| Compound | Symmetry | Theory | Mean Bader charge (Y) [e] | Mean Bader charge (Zn) [e] | Mean Bader charge (Ga) [e] |
|---|---|---|---|---|---|
| tetragonal Y2ZnGa5 | I4mm, tetragonal | r²SCAN | 1.49 | -0.36 | -0.52 |